First-principles data

## DyAgCu4 (space group No. 216)
DFT-PBEsol results
remark: doubtful: the run may have ended in a false, metastable or unconverged electronic or spin state
density of states within about 0.4 eV of the Fermi level: 1.405 states/eV per atom
spin polarisation near the Fermi level: -66.42 %
largest spin moment on one atom: 4.779 μB

## Ga2Al3P4As (space group No. 44)
DFT-r2SCAN results
lattice constant a: 3.893 Å
lattice constant b: 3.894 Å
lattice constant c: 27.50 Å

## CaPd2NiGa4 (space group No. 166), (10-10) face, 3.6 Å thick film
DFT-HSE06 results
work function: 4.03 eV

## Na2ZrTeO6 (space group No. 148), (11-20) face, 5.5 Å thick film
DFT-HSE06 results
surface energy: 1.10 J/m²

## VAlO3 (space group No. 11)
vdW-DF2 results
remark: not the ground state; doubtful: it includes the strain energy of another functional's geometry
energy of formation: -2.88 eV per atom

## Mg2SbAs3 (space group No. 36)
DFT (LDA) results
onset of strong absorption (10 per μm): 1.183 eV
reflectance at 589 nm: 32.42 %
refractive index at 589 nm: 3.223
extinction coefficient at 589 nm: 1.115
refractive index at 193 nm: 1.304
extinction coefficient at 193 nm: 2.331

## Sc2Ge (space group No. 129), (100) face, 10.1 Å thick film
HSE03 results
work function: 3.25 eV

## La3Cr2N6 (space group No. 139), (101) face, 7.5 Å thick film
HISS results
remark: doubtful
net moment: 0.27 μB per atom